Computed values

bare Cu(111), tetrakis(dimethylamido)hafnium adsorbed on a full inhibitor layer of 1-octanethiol (bound by OctSH → C8H17S* + ½ H2; 6.1 per nm²), less one molecule per cell,, 1.48 nm² cell; transition-state theory on optB88-vdW//r2SCAN+rVV10 (remark: not checked against measurements; with estimated vibrations); log10 of the rate coefficient for molecular desorption in s⁻¹ at 150 °C 10.6; log10 of the rate coefficient for molecular desorption in s⁻¹ at 250 °C 12.3
Zr(NMe2)4 adsorbed on bare Rh(111), molecular adsorption, coverage 1.01 nm⁻²; rev-vdW-DF2; minimum Zr-Rh distance between adsorbate Zr and surface Rh 2.79 Å
hexafluoroacetylacetone (enol) adsorbed on a free monolayer of MoS2, molecular adsorption, coverage 0.72 nm⁻²; r2SCAN+rVV10; smallest interatomic distance between non-bonded adsorbate C and surface S atoms 3.35 Å
thermal ALD of CoSi2 on its own Si-terminated (111) face with [CoCl2(tmeda)] in the first half-cycle and Si3H8 in the second, doses: 10 Pa for 2 s then 100 Pa for 10 s, with 5 s purges, tmeda: tetramethylethylenediamine; a mean-field microkinetic model on r2SCAN+rVV10//rev-vdW-DF2 (worse than guessing on published processes) (remark: this model missed its lab check; growth from the precursor alone may be false; the precursor already loosens a ligand as it lands; the model has no sink for the precursor's carbon, so any that stays limits growth; some by-products' volatility is assumed; saturation is unsure, as dense layers rebuild the surface; a dose's limit may be the assumed depth at some temperatures); T_low of the atomic layer deposition window, scanned from 50 to 400 °C 275 °C
hydroxylated wurtzite ZnO(0001), with 5.6 bridging OH per nm², Zn atom (in HOZn; bonded to O, and to 2 O of the surface) of the adsorbed product of the step O-ZnEt* + H2O → O-Zn(OH)* + C2H6 (earlier: ZnEt2 binds at O-H and loses Et as C2H6), coverage 0.92 per nm²; r2SCAN+rVV10 (remark: the slab has an unscreened polarization field; the product may have lower forms); r(Zn-O) 1.95 Å; min. Zn-O bond length (to surface) 1.85 Å; maximum Zn–O bond distance to the substrate 1.92 Å; vertical position with respect to the top non-H surface atom prior to adsorption 0.8 Å
rutile GeO2 [P4_2/mnm, tetragonal], silicon on the germanium site, charge state 0, defect concentration 1×10²⁰ cm⁻³, T = 300 K, within the RTA; PBEsol (partly with r2SCAN force constants) + T-matrix and Boltzmann transport (remark: the same calculation in r2SCAN missed its lab check); ν at 50% cumulative κ_L 3.8 THz; phonon MFP at 50% thermal conductivity accumulation 62 nm
intermediate in the aqueous cleavage of the Si-O bond of Si(CH3)(OCH3)(CH2OC(O)(C(CH3)(=CH2)))-OCH3 by OH⁻, 3 further explicit waters, etchant at 1 mol/L, associative path; at this point: adduct; ωB97M-V/SMD//B3LYP-D4; Si(central)–O(leaving) Wiberg index 0.45; intrinsic atomic orbital partial charge on the central silicon atom 1.62 e; net atomic charge of the leaving O from IAO population analysis -0.74 e
AlN(0001) with H2O on one quarter of the topmost Al atoms and OH on all the others, band of the wag of OH2 bonded to Al (the lower in wavenumber of 2 such; one mode per cell), cell covering 1.0 square nanometres; r2SCAN+rVV10 (remark: not checked against measurements; the slab has an unscreened polarization field; noisy force constants); IR intensity per cell from the dynamic dipole normal to the surface 30 km/mol
reaction Mo(N(CH3)2)4(g) + 2 Si2H6(g) → Mo(s) + 4 SiH3N(CH3)2(g); r2SCAN+rVV10//rev-vdW-DF2 (remark: this method missed its lab check, putting depositions too far uphill); reaction energy (electronic) -3.07 eV; ΔG at 200 °C with each gas at 1 bar -3.77 eV; ΔG at 300 °C with each gas at 1 bar -3.93 eV; ΔG at 400 °C with each gas at 1 bar -4.08 eV
MoOCl4* on tetragonal MoSi2(110) (Mo/Si termination); detailed balance with unit sticking on optB88-vdW//rev-vdW-DF2 (remark: the same calculation in rev-vdW-DF2 missed its lab check on binding energies); log10 of the thermal desorption rate constant k_des in s⁻¹ at 200 °C -34.0; log10 of the thermal desorption rate constant k_des in s⁻¹ at 300 °C -25.0; log10 of the thermal desorption rate constant k_des in s⁻¹ at 400 °C -18.7
Ta [Im-3m, cubic], pure shear stress on the (112) plane in the [-1-11] direction; r²SCAN (remark: past the first instability in r2SCAN); Ta–Ta distance for the most elongated Ta–Ta neighbor pair under 17.5% shear strain 3.602 Å; Ta–Ta distance for the most elongated Ta–Ta neighbor pair under 19.1% shear strain 3.631 Å; Ta–Ta distance for the most elongated Ta–Ta neighbor pair under 21% shear strain 3.666 Å; Ta–Ta distance for the most elongated Ta–Ta neighbor pair under 24.5% shear strain 3.732 Å
a-In-Ga-O (cation ratio In:Ga = 2:1), O atom (bonded to 3 In and 1 Ga at 1.86 to 2.55 Å), melt-quench model no. 1, without defects; HSE06 on r2SCAN geometries (remark: such values missed their lab check; a learned potential made the glass); NQCC C_Q for ¹⁷O -3.35 MHz
wurtzite AlN doped with 8.33% La on the cation sites, (0001)-oriented film at +2% biaxial strain, single Al44La4N48 special quasirandom structure, lowest unconstrained polarization-switching path found for 48 formula units; HSE06 on r2SCAN+rVV10 geometries; calculated VBM–CBM gap (at the transition state) 4.0 eV
reaction Ru(Me-amd)2* + O* → Ru(CH3NC(CH3)NCH2)(Me-amd)* + OH* on Ru(0001), Me-amd: N,N'-dimethylacetamidinate; harmonic transition-state theory on rev-vdW-DF2 (remark: this method missed its lab check on barriers); log10 of the forward rate coefficient in s⁻¹ per surface site at 200 °C, for unit coverages of the reactants -1.5; log10 of the forward rate coefficient in s⁻¹ per surface site at 300 °C, for unit coverages of the reactants 1.0; log10 of the forward rate coefficient in s⁻¹ per surface site at 400 °C, for unit coverages of the reactants 2.8; log10 of the reverse reaction rate per site in s⁻¹ at unit coverages and 300 °C 3.0
gaseous Rh(N2), name: (dinitrogen)rhodium; ωB97M-V without VV10//ωB97X-D3(BJ); net dipole moment 1.90 D
Ni4Ti3 [R-3, rhombohedral], at the r2SCAN equilibrium geometry; HSE; ρλ along the a axis at constant λ 21.1 ×10⁻¹⁶ Ω m²; (ρ₀λ)_c, constant mean free path 12.9 ×10⁻¹⁶ Ω m²; ρ·λ (constant-MFP model, with ρ taken as 3/Tr σ) 17.4 ×10⁻¹⁶ Ω m²
Pb2Pt [I4/mcm, tetragonal], at the r2SCAN equilibrium geometry; PBEsol + Boltzmann transport with a constant relaxation time (remark: the same calculation in r2SCAN missed its lab check on Hall coefficients for a constant mean free path; the mean Hall coefficient's sign depends on the scattering that is assumed); ordinary R_H (B ∥ a, B → 0, 295 K) 0.165 ×10⁻¹⁰ m³/C; 295 K low-field ordinary Hall coefficient (B along c, electrons negative, holes positive) -1.25 ×10⁻¹⁰ m³/C; directionally averaged low-field Hall coefficient R_0 at T = 295 K -0.308 ×10⁻¹⁰ m³/C
8-formula-unit BaTiO3 perovskite supercell with 1 Ga substituted for Ti and 1 F for O, stress-free monoclinic Cm phase, most stable ordering found, pseudocubic frame with a ≤ b ≤ c; PBEsol on r2SCAN+rVV10 geometries (remark: not checked against measurements); average Born effective charge of Ga along the a axis 4.47 e; average Born effective charge of Ga along the b axis 4.47 e; mean Ga Born charge Z* parallel to the c axis 3.59 e; average Born effective charge of O along the a axis -3.06 e; average Born effective charge of O along the b axis -3.06 e; mean O Born charge Z* parallel to the c axis -2.71 e
Pd5ZnSe [P4/mmm], r2SCAN structure; LAK + Boltzmann transport with a constant mean free path (remark: the same calculation in r2SCAN missed its lab check); apparent charge-carrier density from the modulus of the mean Hall constant at 295 K 1.27 ×10²² cm⁻³; 295 K Hall mobility per nm of MFP 1.96 cm2/V·s
cyclo[C(CHCH3)CHCHCHCH]* → cyclo[C(CHCH2)CHCHCHCH]* + H* on CsCl-type RuSi(110) with mixed Ru/Si termination; rev-vdW-DF2 (remark: this method missed its lab check); energy barrier for the surface reaction from the adsorbed initial state 0.83 eV; E_a,app (from the gas-phase reactant) -0.89 eV
clean TiN(100) surface, reaction [CHO2]* + Ru(tmm)(CO)3 → [CHO2]Ru(tmm)(CO)2* + CO (Ru(tmm)(CO)3 = tricarbonyl(trimethylenemethane)ruthenium) at a full inhibitor layer of HCOOH (bound by HCOOH → CHO2* + ½ H2; 5.6 per nm²), less one molecule per cell,, cell footprint 1.78 nm²; optB88-vdW//r2SCAN+rVV10 (remark: not checked against measurements); ΔE_TS (vs. separated reactants) 0.78 eV; E_TS − E_IS, with the adsorbed state as initial state (IS) 1.87 eV; reaction energy before product desorption, relative to the separated reactants 0.48 eV; overall reaction energy, separated reactants to separated products 1.03 eV
gas-phase reaction ZnHBr → Zn + HBr; PBE0-D3(BJ); absolute wavenumber of the transition state's imaginary normal mode 924 cm^-1; Zn···H separation in the TS structure for the bond undergoing scission 1.594 Å; Zn···Br separation in the TS structure for the bond undergoing scission 2.554 Å; transition-state Br-H bond length (bond being formed) 2.087 Å
the reaction MoO(NH2)(OH)* → MoO(NH2)* + OH* on Mo/N-terminated β-Mo2N(001); harmonic transition-state theory on RPBE//rev-vdW-DF2; base-10 logarithm of the forward reaction rate constant in s⁻¹ at 200 °C 9.5; base-10 logarithm of the forward reaction rate constant in s⁻¹ at 300 °C 10.2; base-10 logarithm of the forward reaction rate constant in s⁻¹ at 400 °C 10.7; log10 of the reverse reaction rate per site in s⁻¹ at unit coverages and 300 °C 10.4
parallel-oriented BN bilayer during a lateral shift of its top layer from Ab Bc to Ab Ca stacking, ε_biaxial = -2%, registry given bottom first, anions in caps; optB86b-vdW (remark: not checked against measurements); in-plane lattice constant held at that of the equally strained single layer 2.460 Å; change in the electrostatic potential step (top vacuum minus bottom vacuum) -252.1 mV; half the magnitude of the change in 2D out-of-plane polarization on switching 1.116 pC/m; monolayer 2D elastic constant C11 328.0 N/m; monolayer 2D elastic constant C12 90.1 N/m
CoSi [P213], free-standing 0.76 nm thick (111) film, 12 atomic layers, unlike faces with the top one Co-terminated and cut 0.71 Å above the next Si layer; RPBE on rescaled r2SCAN geometries (remark: functionals differ widely on its moments); density of states at the Fermi level 0.665 states/(eV atom)
MgO [Fm-3m, cubic], gold on the magnesium site; r²SCAN; Bader charge of the Au atom in charge state +3 1.60 e; Bader charge of the Au atom in charge state +2 1.34 e; Bader charge of the Au atom in charge state +1 1.05 e; Bader charge of the Au atom in charge state 0 0.71 e; Bader charge of the Au atom in charge state -1 0.24 e
clean α-Al2O3(0001) slab, N atom (bonded to 2 C and Si) of intact adsorbed SiH(NMe2)3, surface coverage 0.73 nm⁻²; r2SCAN ΔSCF on r2SCAN+rVV10 geometries (remark: its lab check passed, but had no case like this); N 1s core ionization energy (relative to the vacuum level of the surface with no adsorbate, calibrated using one experimental peak) 404.80 eV
first transition state in the aqueous oxidation of the Si-As bond of SiH2(OH)-AsH2 (a cluster model of arsenic-doped silicon) by peracetic acid, 3 further explicit waters, etchant at 1 mol/L, multistep oxidation; at this point: As-O forms and O-O breaks; ωB97M-V/SMD//B3LYP-D4; Si(central)–As(leaving) Wiberg index 0.93; intrinsic atomic orbital partial charge on the central silicon atom 0.97 e; net atomic charge of the leaving As from IAO population analysis 0.04 e
Al3YN4 [Cm, monoclinic], arsenic on the aluminum site, ordered-alloy cell, site 2a, N coordination number 4, mean distance to these N atoms 1.96 Å, with elemental reference states as the atomic chemical potentials; rev-vdW-DF2 with HSE06 band edges (remark: not checked against measurements); formation energy ΔE_f with the Fermi level at the center of the bandgap 4.06 eV; equilibrium charge state for a mid-gap Fermi level 0.00 e
bimolecular surface reaction of IrCl(CO)3 and Zn(C2H5) adsorbates to Zn(C2H5)Cl and Ir(CO)3 adsorbates on the (111) face of iridium; harmonic transition-state theory on r2SCAN+rVV10//rev-vdW-DF2 (remark: the same calculation in rev-vdW-DF2 missed its lab check on barriers; no saddle, and the path may rise further); log10 of the forward rate coefficient in s⁻¹ per surface site at 200 °C, for unit coverages of the reactants 11.4; log10 of the forward rate coefficient in s⁻¹ per surface site at 300 °C, for unit coverages of the reactants 11.7; log10 of the forward rate coefficient in s⁻¹ per surface site at 400 °C, for unit coverages of the reactants 11.9
V_O + N near the interface of a-Al2O3 on a-InGa3Zn2O8, a-Al2O3 side of interface 1, d = 5.2 Å; HSE (remark: one site in one model; a lower structure may be missing; not checked against measurements); dissociation energy for release of a free N atom, defect charge q = +2 in both initial and final states 2.31 eV; energy required to remove the N atom to a free atom, with the Fermi level at the VBM of amorphous InGa3Zn2O8 3.88 eV; detachment energy of nitrogen as a free atom when the Fermi level lies at midgap of amorphous InGa3Zn2O8 2.45 eV; dissociation energy for release of a free N atom, E_F = E_CBM of a-InGa3Zn2O8 5.19 eV
beta-Si3N4, interstitial rhodium atom, total spin moment of 0 μB in the -1 charge state and 1 μB in the -2 charge state; DD-r2SCAN (remark: one charge is never the lowest (negative U)); E(1−/2−) - E_VBM 6.22 eV; E_CBM - E(1−/2−) 0.73 eV